Computed values

[r2SCAN ΔSCF on HSE06 geometries] amorphous Al2O3 on an amorphous InGaZnO4 substrate, O atom (bonded to 2 Zn at 2.03 to 2.08 Å and 2 In at 2.11 to 2.14 Å; 7.0 Å into the amorphous InGaZnO4 from the interface) in a stack (remark: atoms' shifts narrowly missed their lab check; one small model of the interface): core-level O 1s binding-energy shift (relative to the mean line inside the amorphous InGaZnO4) = -0.34 eV
[r2SCAN ΔSCF on HSE06 geometries] HfO2 layer on the (001) surface of silicon, O atom (bonded to 2 Si at 1.62 to 1.70 Å with an angle of 165°; 1.7 Å from the defect's centre; 0.1 Å into the Si from the interface) at a Si dangling bond (backed by two Si and one O) (charge -1; 0.3 Å into the Si from the interface) in a stack (remark: atoms' shifts narrowly missed their lab check; one small model of the interface; includes this model's interface dipole): core-level O 1s binding-energy shift (relative to the mean line inside the amorphous HfO2 without the defect) = -0.15 eV
[r2SCAN ΔSCF] alpha-quartz silica (space group P3221), complex formed by an interstitial Na atom and B substituting for Si (Na_i–B_Si), charge 0, atom: O with 1 B at 1.51 Å, 1 Si at 1.60 Å and 1 Na at 2.20 Å, 1.5 Å from the defect (remark: such values missed their lab check): core-level O 1s binding-energy shift (relative to the perfect crystal) = -0.87 eV, initial-state part of the O 1s shift (relative to the perfect crystal) = -0.73 eV, final-state (screening) part of the O 1s shift (relative to the perfect crystal) = -0.14 eV
[r2SCAN ΔSCF] Mo(110)/amorphous Al2O3/Mo(110) with an excess of 6.2 O atoms nm⁻², O atom (bonded to 3 Al at 1.74 to 1.92 Å; 3.1 Å from the defect's centre; 3.5 Å into the amorphous Al2O3 from the electrode's outer plane) at interstitial N (1.3 Å outside the electrode's outer plane) in a stack (remark: atoms' shifts narrowly missed their lab check; one small model of the interface; the stack has a lower, rebuilt form; includes a wider rearrangement of the stack; the shift's zero is unsure by a few tenths of an eV): core-level O 1s binding-energy shift (relative to the mean line 3 to 5.5 Å from the metal in the amorphous Al2O3 without the defect) = -0.37 eV